First-principles data

YCuSe2 (P2/m), Zr on Y's site, site 1f at 0 0.5 0.5, in the growth that favours it most
functional: r2SCAN with HSE06 band edges
formation energy E_f of the defect with charge +1 for a Fermi level at the top of the valence band: -0.32 eV
formation energy E_f of the defect with charge 0 for a Fermi level at the top of the valence band: 1.14 eV
formation energy E_f of the defect with charge -1 for a Fermi level at the top of the valence band: 3.00 eV

Ba2Pd(AsO4)2 (C2/m), (0 0 1) slab, outermost layer O, subsurface O and Ba, from the bulk band edges
functional: r2SCAN
conduction band minimum below the vacuum level: 3.53 eV

La3Ge3Cl2 (C2/m), (100) surface, ending in Cl over Cl and La
functional: r2SCAN+rVV10
E_surf: 0.69 J m⁻²

V7Sn (I4/mmm), (1 0 1) slab, outermost layer a half-occupied layer of Sn, subsurface V
functional: r2SCAN
directionally averaged tensile surface stress: 1.0 N/m